DFT results

a-SiO2 slab with 4.1 surface OH per nm², Mo(CO)6 adsorbed on a full inhibitor layer of bis(dimethylamino)dimethylsilane (bound by SiMe2(NMe2)2 + H* → SiC4H12N* + C2H7N; 2.1 per nm²), less one molecule per cell,, lateral cell area: 1.45 nm² by optB88-vdW//r²SCAN+rVV10 (remark: not checked against measurements; one patch of a glass that a learned potential made; the reference layer relaxed to a lower form; the slab has a lower form) => adsorption energy for molecular (undissociated) adsorption, negative if favorable -0.81 eV
bare TiN(100) surface, WCl5 adsorbed, lateral cell area: 1.16 nm² by RPBE//r²SCAN+rVV10 (remark: not checked against measurements) => adsorption energy for molecular (undissociated) adsorption, negative if favorable -3.22 eV
clean Cu(111) surface, tetrakis(dimethylamido)hafnium adsorbed on a full inhibitor layer of hexafluoroacetylacetone (enol) (bound by Hhfac → C5HO2F6* + ½ H2; 2.7 per nm²), lateral cell area: 1.48 nm² by optB88-vdW//r²SCAN+rVV10 (remark: not checked against measurements) => adsorption energy for molecular (undissociated) adsorption, negative if favorable -0.83 eV
amorphous Si3N4 with 4.3×10¹⁴ cm⁻² NH2 and 4.3×10¹⁴ cm⁻² NH, dichlorobis(cyclopentadienyl)hafnium adsorbed on a full inhibitor layer of acetic acid (bound by AcOH + NH2* → C2H3O2* + NH3; 4.3 per nm²), less one molecule per cell,, lateral cell area: 1.16 nm² by r²SCAN+rVV10 (remark: not checked against measurements; one patch of a glass that a learned potential made; the slab has a lower form) => adsorption energy for molecular (undissociated) adsorption, negative if favorable -1.05 eV
amorphous Al2O3 with 7.2 OH per nm², MoO2Br2 adsorbed on a full inhibitor layer of aniline (bound by aniline + OH* → C6H6N* + H2O; 4.5 per nm²), 1.11 nm² cell by optB88-vdW//r²SCAN+rVV10 (remark: not checked against measurements; one patch of a glass that a learned potential made; the slab has a lower form) => adsorption energy for molecular (undissociated) adsorption, negative if favorable -0.41 eV
bare Ru(0001), HfCl4 adsorbed on a full inhibitor layer of diethyl sulfide (bound by Et2S → C2H5S* + C2H5*; 2.5 per nm²), less one molecule per cell,, 1.57 nm² cell by rev-vdW-DF2//r²SCAN+rVV10 (remark: not checked against measurements) => adsorption energy for molecular (undissociated) adsorption, negative if favorable -2.44 eV
bare W(110), WCl5 adsorbed on a full inhibitor layer of acetylacetone (enol) (bound by Hacac → C5H7O2* + ½ H2; 2.7 per nm²), 1.48 nm² cell by optB88-vdW//r²SCAN+rVV10 (remark: not checked against measurements; the adsorbed precursor is ionized, so this holds only at about one per cell) => adsorption energy for molecular (undissociated) adsorption, negative if favorable -1.09 eV
bare Mo(110), MoO2Br2 adsorbed on a full inhibitor layer of (dimethylamino)trimethylsilane (bound by SiMe3(NMe2) → SiC5H14N* + ½ H2; 2.0 per nm²), less one molecule per cell,, 1.54 nm² cell by r²SCAN+rVV10 (remark: not checked against measurements) => adsorption energy for molecular (undissociated) adsorption, negative if favorable -5.87 eV
a-HfO2 slab with 6.7 surface OH per nm², (cyclopentadienyl)tris(dimethylamido)hafnium adsorbed on a full inhibitor layer of iodoethane (bound by EtI → C2H5* + I*; 1.7 per nm²), lateral cell area: 1.19 nm² by HSE06-D3(BJ)//r²SCAN+rVV10 (remark: not checked against measurements; one patch of a glass that a learned potential made) => adsorption energy for molecular (undissociated) adsorption, negative if favorable -1.17 eV